near-interface O interstitial in the m-HfO2(001)/a-SiO2 stack, 6.3 Å into the monoclinic HfO2 from interface 1, bonded to 3 Hf + 1 O at charge +2, bonded to 3 Hf at charge -2 by HISS (remark: one site in one model; shallow levels aren't counted; the defect moves or rebonds away from this site; its depth differs with its charge) => lowest-formation-energy charge state at the VBM of monoclinic HfO2 2 e, lowest-formation-energy charge state for EF at the conduction band edge of m-HfO2 -2 e